First-principles data

Compound & Symmetry & Case & Theory & Remark & Work function φ [eV] & measured \\
\hline
tetragonal Ni$_2$CuZn$_3$ & P4/mmm, no. 123 & (110) surface, 5.7 Å thick film & PBEsol & - & 4.61 & - \\
ScAu$_2$ & - & (001) film, ~13 Å thick, outermost Au replaced by Cu & PBEsol+SOC & - & 4.57 & - \\
orthorhombic FeCoB$_2$ & Pmc2$_1$, no. 26 & (010) surface, 7.9 Å thick film & PBEsol & - & 4.52 & - \\
hcp copper & - & (0001) surface, 19.1 Å thick film & PBE+D3(BJ) & - & 4.81 & Cu (Fm-3m): work function = 4.7 eV (photoelectric) \\
1T-titanium diselenide & - & sheet, 3L & LDA & - & 5.52 & - \\
CsCl-type RuSi & Pm-3m & (110) surface, 6.2 Å film & PBEsol & - & 5.01 & - \\
TiGeSi & Imm2 & (010) surface, 8.7 Å film & vdW-DF-C09 & - & 4.17 & - \\
Ti2CrN3 & Immm & (010) surface, 4.2 Å film & PW91 & - & 3.25 & - \\
AuGa & Pnma & (100) surface, 15.5 Å film & PBE & - & 4.34 & - \\
InAsS4 & P2/m & sheet, 1 layer & PBE & - & 5.98 & - \\
tetragonal Cu$_2$TlTe$_2$ & I4/mmm, no. 139 & (101) surface, 7.8 Å thick film & PBE & - & 5.02 & - \\
cubic AgSe & F-43m, no. 216 & (110) surface, 10.5 Å thick film & PW91 & - & 5.86 & - \\
B1 indium nitride & - & (001) surface, 14.0 Å thick film & r2SCAN+D4 & - & 4.28 & - \\
W3Mo2 & C2/m & (110) surface, 4.2 Å film & PBEsol & - & 4.37 & - \\
BiSbSeTe$_2$ & - & neutral vacancy on the bismuth sublattice (V$_{\mathrm{Bi}}$) in a sheet, 35-atom supercell & SCAN & doubtful & 5.25 & - \\
MoSi2-type Hf$_2$Cu & I4/mmm, no. 139 & (100) surface, 6.3 Å thick film & PBE & - & 3.45 & - \\
VSnSe4 & P2/m & sheet, 1 layer & PBE+D3(BJ) & - & 5.43 & - \\
L12 Fe$_3$Ga & Pm-3m, no. 221 & (111) surface, 8.3 Å thick film & PBEsol & - & 4.93 & - \\
Ir3Pt & Pmmn & (010) surface, 7.7 Å film & PBE & - & 5.58 & - \\
AlCu & - & (001) film, slab thickness of about 13 Å, indexed in the ordered cell, Cu atoms nearest the surface replaced with Ag & PBE+D3(BJ) & - & 4.07 & - \\
cubic Li$_3$Cd & Fm-3m, no. 225 & (110) surface, 13.9 Å thick film & PBE & - & 3.25 & - \\
ordered W$_{0.5}$Mo$_{0.5}$ & - & (100) film, ~8 Å thick, outermost Mo replaced by Re & PBEsol & - & 4.29 & - \\
rock-salt aluminum arsenide & - & (001) surface, 13.1 Å thick film & SCAN & - & 4.82 & - \\
Ag & R-3m & (0001) surface, 7.3 Å film & PBE & doubtful: the k-mesh, or the interpolation on it, may be too coarse & 4.60 & Ag (phase not stated): work function = 4.26 eV (relatively uncertain value, photoemission) \\